Calculated properties

According to LAK on r2SCAN geometries, a Ga atom (bonded to 4 O at 1.83 to 1.86 Å) in a-In–Ga–Zn–O with cation ratio In:Ga:Zn = 1:4:1 (defect-free, quenched sample 4) (remark: such values missed their lab check; a learned potential made the glass) has a ⁷¹Ga C_Q of -8.4 MHz. According to r2SCAN, a Ga atom (bonded to 4 O; 3.64 Å from the defect) at interstitial H (charge +1; as a hydroxyl; nearest metals Zn at 2.5 Å, Ga at 2.5 Å, Zn at 2.6 Å, Zn at 2.9 Å and Zn at 3.1 Å) in amorphous gallium zinc oxide with an atomic Ga:Zn ratio of 1:2 (remark: such values missed their lab check; a learned potential made the glass) has a ⁷¹Ga C_Q of -9.4 MHz and an asymmetry parameter of the nuclear quadrupole interaction of 0.71. According to r2SCAN with semicore states, a Ga atom (bonded to 4 O at 1.80 to 1.92 Å) in amorphous gallium zinc oxide with an atomic Ga:Zn ratio of 2:1 (defect-free, quenched sample 8) (remark: such values missed their lab check; a learned potential made the glass) has a ⁷¹Ga C_Q of 32.1 MHz. According to LAK on r2SCAN geometries, a Ga atom (bonded to 5 O; 3.96 Å from the defect) at an O vacancy with one H 2.2 Å away (charge -1; as H on metal; the missing O was bonded to 2 Ga and 1 Zn; the metals nearest to the vacant site are Ga at 1.6 Å, Ga at 1.7 Å, Zn at 2.4 Å, Ga at 3.0 Å and Ga at 3.1 Å) in amorphous gallium zinc oxide with an atomic Ga:Zn ratio of 5:1 (remark: such values missed their lab check; a learned potential made the glass; metals trap two of the electrons) has a ⁷¹Ga C_Q of 5.4 MHz. At the LAK on r2SCAN geometries level, a Ga atom (bonded to 5 O at 1.83 to 2.19 Å) in amorphous indium gallium oxide with an atomic In:Ga ratio of 1:5 (defect-free, quenched sample 3) (remark: such values missed their lab check; a learned potential made the glass) shows a ⁷¹Ga C_Q of 18.6 MHz. According to r2SCAN, a Ga atom (bonded to 4 O; to 5 O without the defect; 3.44 Å from the defect) at an O vacancy holding two H (charge 0; as two H on metals; the missing O was bonded to 3 Ga; nearest metals Ga at 1.9 Å, Ga at 2.2 Å, Ga at 2.6 Å, Ga at 2.7 Å and Ga at 2.9 Å) in Ga$_2$O$_3$ in the amorphous phase (remark: such values missed their lab check; a learned potential made the glass) has a ⁷¹Ga C_Q of -8.9 MHz and an asymmetry parameter of the nuclear quadrupole interaction of 0.84. According to LAK on r2SCAN geometries, a Ga atom (bonded to 5 O; 2.70 Å from the defect) at interstitial H (charge -1; as H on metal; nearest metals In at 1.8 Å, Ga at 1.9 Å, Ga at 2.7 Å, Ga at 3.2 Å and In at 3.2 Å) in a-In–Ga–Zn–O with cation ratio In:Ga:Zn = 2:1:1 (remark: such values missed their lab check; a learned potential made the glass; the structure isn't a minimum in HSE06; usually not the lowest form at this charge; includes a lasting rearrangement of the glass) has a ⁷¹Ga C_Q of 20.7 MHz. At the HSE06 on r2SCAN geometries level, a Ga atom (neighbours O at 1.84, 1.87 and 1.89 Å; H at 1.52 Å; nearest metal Zn at 2.97 Å; 1.52 Å from the defect) at an O vacancy with one H 3.7 Å away (charge -1; as H on metal; the missing O was bonded to 1 In, 1 Ga and 2 Zn; the metals nearest to the vacant site are Ga at 1.2 Å, Ga at 1.7 Å, Ga at 2.8 Å, Zn at 3.0 Å and In at 3.3 Å) in a-InGaZnO$_4$ (cooling rate 3 K/ps) (remark: such values missed their lab check; a learned potential made the glass; it may ionize in a larger cell; metals trap two of the electrons, and in HSE06 such forms are almost never as stable as charge +1) shows a ⁷¹Ga C_Q of -29.0 MHz and an asymmetry parameter of the nuclear quadrupole interaction of 0.84. According to LAK on r2SCAN geometries, a Ga atom (bonded to 4 O; 3.16 Å from the defect) at interstitial H (charge +1; as a hydroxyl; nearest metals Zn at 2.4 Å, In at 2.6 Å, Zn at 2.8 Å, Ga at 3.2 Å and Ga at 3.4 Å) in amorphous In-Ga-Zn oxide (In:Ga:Zn = 3:2:1) (remark: such values missed their lab check; a learned potential made the glass) has a ⁷¹Ga C_Q of 14.9 MHz. At the r2SCAN level, a Ga atom (bonded to 4 O; 3.95 Å from the defect) at interstitial H (charge +1; as a hydroxyl; nearest metals Zn at 2.5 Å, Zn at 2.5 Å, Zn at 2.6 Å, Ga at 3.1 Å and In at 3.6 Å) in a-In–Ga–Zn–O with cation ratio In:Ga:Zn = 1:3:6 (remark: such values missed their lab check; a learned potential made the glass; includes a lasting rearrangement of the glass) shows a ⁷¹Ga C_Q of 15.3 MHz and an asymmetry parameter of the nuclear quadrupole interaction of 0.17. At the HSE06 on r2SCAN geometries level, a Ga atom (bonded to 4 O; 3.66 Å from the defect) at an O vacancy with one H 3.4 Å away (charge +1; as H on metal; the missing O was bonded to 1 In and 3 Ga; the metals nearest to the vacant site are Ga at 1.8 Å, Ga at 2.0 Å, Ga at 2.2 Å, In at 2.7 Å and Ga at 3.3 Å) in amorphous indium gallium oxide with an atomic In:Ga ratio of 1:2 (remark: such values missed their lab check; a learned potential made the glass) shows a ⁷¹Ga C_Q of 17.4 MHz. According to LAK on r2SCAN geometries, a Ga atom (bonded to 4 O; 3.46 Å from the defect) at interstitial H (charge -1; as a hydroxyl; nearest metals Zn at 2.4 Å, Ga at 2.5 Å, Ga at 2.6 Å, Zn at 2.6 Å and Ga at 2.9 Å) in amorphous gallium zinc oxide with an atomic Ga:Zn ratio of 1:1 (remark: such values missed their lab check; a learned potential made the glass; metals trap two of the electrons) has a ⁷¹Ga C_Q of -9.2 MHz. At the HSE06 on r2SCAN geometries level, a Ga atom (bonded to 5 O; to 4 O without the defect; 3.77 Å from the defect) at interstitial H (charge -1; as H on metal; nearest metals Ga at 1.5 Å, In at 2.5 Å, Ga at 2.6 Å, Ga at 3.1 Å and In at 3.4 Å) in amorphous In-Ga oxide (In:Ga = 2:1) (remark: such values missed their lab check; a learned potential made the glass; usually not the lowest form at this charge; includes a lasting rearrangement of the glass) shows a ⁷¹Ga C_Q of 19.2 MHz. According to r2SCAN, a Ga atom (bonded to 5 O; 3.95 Å from the defect) at an O vacancy holding one H (charge +1; as H on metal; the missing O was bonded to 1 In and 2 Ga; nearest metals Ga at 1.8 Å, Ga at 2.2 Å, In at 3.3 Å, In at 3.4 Å and Ga at 3.5 Å) in a-In–Ga–Zn–O with cation ratio In:Ga:Zn = 1:2:1 (remark: such values missed their lab check; a learned potential made the glass) has a ⁷¹Ga C_Q of 17.5 MHz and an asymmetry parameter of the nuclear quadrupole interaction of 0.76. At the r2SCAN level, a Ga atom (bonded to 4 O; 3.17 Å from the defect) at an O vacancy with one H 3.1 Å away (charge -1; as H on metal; the missing O was bonded to 2 Ga and 1 Zn; the metals nearest to the vacant site are In at 1.8 Å, Zn at 2.1 Å, Ga at 2.7 Å, In at 3.0 Å and Ga at 3.1 Å) in a-In–Ga–Zn–O with cation ratio In:Ga:Zn = 1:1:2 (remark: such values missed their lab check; a learned potential made the glass; it may ionize in a larger cell; metals trap two of the electrons, and in HSE06 such forms are almost never as stable as charge +1) shows a ⁷¹Ga C_Q of -12.2 MHz and an asymmetry parameter of the nuclear quadrupole interaction of 0.25. According to HSE06 on r2SCAN geometries, a Ga atom (with a share of the trapped electrons; neighbours O at 1.86, 1.90 and 1.93 Å; nearest metal Ga at 2.39 Å; 2.55 Å from the defect) at interstitial H (charge -1; as a hydroxyl; nearest metals Ga at 2.3 Å, Ga at 2.5 Å, Ga at 2.6 Å, Zn at 2.6 Å and In at 2.6 Å) in a-In–Ga–Zn–O with cation ratio In:Ga:Zn = 2:1:2 (remark: such values missed their lab check; a learned potential made the glass; metals trap two of the electrons, and in HSE06 such forms are almost never as stable as charge +1; includes a lasting rearrangement of the glass) has a ⁷¹Ga C_Q of 22.5 MHz and an asymmetry parameter of the nuclear quadrupole interaction of 0.81.